{"formula": "ordered Ga0.125Al0.875N", "sg": "Cm", "case": "Co at an interstitial site (Co_{i}), an ordered alloy, in the growth that favours it most, with chemical potentials relative to the elements of -0.12 eV for Co", "xc": "r2SCAN with HSE06 band edges", "remark": "a lower state may be missing; not checked against measurements", "formation energy with Fermi level at valence band top (charge +2) [eV]": 1.07, "formation energy with Fermi level at valence band top (charge +1) [eV]": 2.39, "formation energy with Fermi level at valence band top (charge 0) [eV]": 6.19, "formation energy with Fermi level at valence band top (charge -1) [eV]": 10.48, "formation energy with Fermi level at valence band top (charge -2) [eV]": 16.02, "formation energy with Fermi level at valence band top (charge -3) [eV]": 21.70}
{"formula": "clean Rh(111)", "case": "C atom (bonded to 3 H and O) of intact adsorbed SiMe3(OMe), coverage 1.01 per nm²", "xc": "r2SCAN on r2SCAN+rVV10 geometries", "Bader charge of C (ground state) [e]": 0.44, "Bader charge of C (with the core hole, counting its charge) [e]": -0.63, "adsorbate's gain of Bader electrons with the core hole (which overstates the charge transfer)": 0.39}
{"formula": "Si–N bond rupture upon H3PO4 attack on the silicon nitride model compound Si(NH2)3-NH2 in aqueous media", "case": "3 further explicit waters, etchant at 1 mol/L, associative path", "xc": "ωB97M-V/C-PCM//B3LYP-D4", "remark": "this method missed its lab check", "Gibbs energy of the third transition state relative to the separated reactants (Si-O forms, 25 °C) [kJ/mol]": -22.1, "Gibbs energy of the fourth intermediate relative to the separated reactants (adduct, 25 °C) [kJ/mol]": -55.8, "Gibbs energy of the fourth transition state relative to the separated reactants (Si-N breaks, 25 °C) [kJ/mol]": -31.9, "Gibbs energy of the product complex relative to the separated reactants (25 °C) [kJ/mol]": -66.8}
{"formula": "surface reaction BNB_ads → BN_ads + B_ads on single-crystal Ir(111)", "xc": "r2SCAN+rVV10//rev-vdW-DF2", "remark": "not checked against measurements", "reaction energy (each species adsorbed separately) [eV]": 0.81}
{"formula": "an isolated pair of neutral C and Hf atoms", "case": "lowest electronic state found, head-on collision, by centre-of-mass energy", "xc": "scalar-relativistic MP2", "remark": "not checked against measurements; lacks spin-orbit coupling, which matters here; less sure, as one determinant describes the pair poorly", "distance of closest approach (at 30 eV) [Å]": 1.041}
{"formula": "amorphous In-Ga-Zn oxide (In:Ga:Zn = 5:1:6)", "case": "In atom (with a share of the trapped electrons; neighbours O at 2.04, 2.10 and 2.25 Å; nearest metal Zn at 2.83 Å; 1.65 Å from the defect) at an O vacancy (charge 0; the missing O was bonded to 2 In and 2 Zn; nearest metals In at 1.6 Å, Zn at 1.8 Å, Zn at 2.1 Å, In at 2.3 Å and Ga at 3.7 Å)", "xc": "HSE06 ΔSCF on r2SCAN geometries", "remark": "not checked against measurements; a learned potential made the glass", "core-level In 3d binding-energy shift (relative to its element's mean in the defect-free film) [eV]": -0.46}
{"formula": "hydrogenated amorphous silicon carbonitride (a-SiCN:H, 21 at.% H, Si46N32C26H28 cell)", "case": "reaction Si-C + HF → Si-F + H-C of one molecule with one Si-C bond, at one 1.91 Å bond picked as typical, with the attacked Si bonded to 2 N and 2 C, and the leaving C to 4 Si at angles of 98°, 118° and 137° to the bond", "xc": "r2SCAN+rVV10", "remark": "the glass is a bond-switching model; other bonds change too; this glass's gap and easiest reactions may be those of defects", "zero-point correction to the reaction energy (from the free gas and the empty glass) [eV]": 0.13}
{"formula": "B2 CaTl", "xc": "PBEsol + Boltzmann transport with electron-phonon scattering", "remark": "the same calculation in r2SCAN missed its lab check", "phonon-limited resistivity at 295 K [μΩ cm]": 14.8, "electron mean free path at 295 K, as ρλ over the phonon-limited resistivity [nm]": 7.85}
{"formula": "amorphous HfO2 with 6.7 OH per nm², after adsorbing 5.0 HF per nm²", "case": "1.20 nm² cell", "xc": "RPBE//r2SCAN+rVV10", "remark": "a rebuilt layer, which a real surface needn't reach; one patch of a glass that a learned potential made", "shift of the vacuum level from the unmodified surface (against the potential deep in the slab) [eV]": 0.57}
{"formula": "yttrium-doped tetragonal Hf0.5Zr0.5O2 (P42/nmc), 6.25% of cation sites, with O vacancies on 1.56% (compensating) plus 1.56% (uncompensated) of O sites", "case": "stress-free, one quasi-random Hf15Zr15Y2O62 cell", "xc": "DFT-PBEsol", "remark": "the same calculation in r2SCAN+rVV10 missed its lab check; functionals disagree widely", "mean static permittivity (at fixed strain)": 51.2, "lowest principal static permittivity (at fixed strain)": 22.8, "middle principal static permittivity (at fixed strain)": 57.6, "highest principal static permittivity (at fixed strain)": 73.1}
{"formula": "wurtzite gallium nitride", "sg": "P6_3mc", "case": "F on the N site (F_{N}), charge +2, no free-carrier scattering, 1e20 defects/cm³, averaged over directions", "xc": "PBEsol (partly with r2SCAN force constants) + T-matrix and Boltzmann transport", "remark": "the same calculation in r2SCAN missed its lab check on dopants that give free carriers; the defect's scattering is probably a little low", "reduction of the lattice thermal conductivity at 300 K [%]": 50, "added thermal resistivity at 300 K [m K/kW]": 4.4}
{"formula": "the reaction Al(C2H5)2Cl* → Al(C2H5)2* + Cl* on Al/Ir-terminated IrAl(110)", "xc": "harmonic transition-state theory on r2SCAN+rVV10//rev-vdW-DF2", "remark": "the same calculation in rev-vdW-DF2 missed its lab check on barriers", "log10 of the forward rate constant in s⁻¹ (200 °C)": 10.6, "log10 of the forward rate constant in s⁻¹ (300 °C)": 11.0, "log10 of the forward rate constant in s⁻¹ (400 °C)": 11.2, "log10 of the backward rate constant in s⁻¹ (300 °C, per site at unit coverages)": 11.6, "log10 of the reaction probability per collision from the gas (300 °C)": 0.0}
{"formula": "SiOCN (amorphous, 11 at% H, model formula Si40O40N18C10H14)", "case": "reaction Si-O + HF → Si-F + H-O of one molecule with one Si-O bond, at one 1.63 Å bond picked as typical, with the attacked Si bonded to 2 O, 1 N and 1 C, and the leaving O to 2 Si at an angle of 126° to the bond", "xc": "transition-state theory on r2SCAN+rVV10", "remark": "not checked against measurements; the glass is a bond-switching model; may be several orders of magnitude too high; the attacked bond doesn't fully break; no tunnelling or back reaction", "log10 of the rate constant in s⁻¹ (once the molecule is beside the bond, 25 °C)": -18.9, "log10 of the rate per bond in s⁻¹ (in equilibrium with the gas at 1 bar, 25 °C)": -18.9}
{"formula": "O2 molecule at an interstitial site in amorphous InGaZnO with an In:Ga:Zn ratio of 1:2:1", "case": "mean over sites beside voids", "xc": "HSE06 (relaxed in HSE06)", "remark": "a learned potential made the glass; not checked against measurements, and a related check on crystals missed", "transition level below conduction band (0/-2) [eV]": 0.70, "transition level below conduction band (0/-1) [eV]": 0.85, "transition level below conduction band (-1/-2) [eV]": 0.55}
{"formula": "boron at the Σ11 [1-10](113) symmetrical tilt grain boundary in body-centered cubic molybdenum", "case": "interstitial, 1.01 solute atoms per nm²", "xc": "r2SCAN + Landauer transport", "remark": "this method missed its lab check on pure metals' clean boundaries; may not be converged; the boundary changed form in its last relaxation", "specific resistance added to the clean boundary's [fΩ m²]": -0.019, "specific resistance [fΩ m²]": 0.839, "mean electron reflection probability [%]": 50.6, "Landauer conductance per area [×10¹⁵ S/m²]": 0.6030}
{"formula": "InGaZnO4 (amorphous, low density, 5.24 g/cm³)", "case": "O atom (neighbours Ga at 1.84 Å (which has 4 O), Zn at 1.91 Å (4 O), Zn at 1.97 Å (5 O), In at 2.63 Å (4 O); H at 2.05 Å; 2.05 Å from the defect) at an O vacancy holding one H (charge -1; as H on metal; the missing O was bonded to 1 In, 2 Ga and 1 Zn; nearest metals Zn at 1.6 Å, In at 2.0 Å, Ga at 2.3 Å, In at 3.2 Å and Ga at 3.4 Å)", "xc": "DFT-r2SCAN", "remark": "not checked against measurements; a learned potential made the glass; it may ionize in a larger cell; metals trap two of the electrons, and in HSE06 such forms are almost never as stable as charge +1; without the cell's charged background, about 0.2 eV higher per unit of positive charge; with the core hole its sign may differ", "initial-state O 1s binding-energy shift (relative to its element's mean in the defect-free film) [eV]": -0.36, "initial-state O 1s binding-energy shift (relative to the same atom without the defect) [eV]": -1.07}